| compound | system | method | remark | result |
|---|---|---|---|---|
| free-standing (100) slab of monoclinic (P21/c) Hf<sub>0.5</sub>Zr<sub>0.5</sub>O<sub>2</sub> with 5 cation layers | alternating Hf and Zr planes, bare surfaces | r2SCAN+rVV10 | not checked against measurements | average bond length d<sub>avg</sub> of O coordinated to 2 metal atoms at the surface with higher E<sub>vac</sub> 1.97 Å; avg. O Bader charge (bound to 2 cations, higher-E<sub>vac</sub> face) -1.21 e; average bond length d<sub>avg</sub> of O coordinated to 4 metal atoms at the surface with higher E<sub>vac</sub> 2.24 Å; avg. O Bader charge (bound to 4 cations, higher-E<sub>vac</sub> face) -1.38 e |
| Pca2_1 HfO<sub>2</sub> (111) slab in vacuum (6 cation layers) | c as the polar axis, unpassivated | r2SCAN+rVV10 | not checked against measurements | average M–O_2c bond length on the negative polar face 1.98 Å; mean net atomic charge from Bader analysis for oxygen bonded to 2 cations on the face at the negative end of the polarisation -1.25 e; average M–O_3c bond length on the negative polar face 2.13 Å; mean net atomic charge from Bader analysis for oxygen bonded to 3 cations on the face at the negative end of the polarisation -1.33 e; average M–O_4c bond length on the negative polar face 2.19 Å; mean net atomic charge from Bader analysis for oxygen bonded to 4 cations on the face at the negative end of the polarisation -1.33 e |
| a free-standing (110) film of 8 cation layers cut from monoclinic (P21/c) ZrO2 | in-plane lattice relaxed, with areas as cut, bare | r2SCAN+rVV10 | not checked against measurements | average surface M–O_2c bond length 1.99 Å; ⟨q<sub>Bader</sub>⟩ of surface O_2c -1.25 e; average surface M–O_3c bond length 2.12 Å; ⟨q<sub>Bader</sub>⟩ of surface O_3c -1.32 e |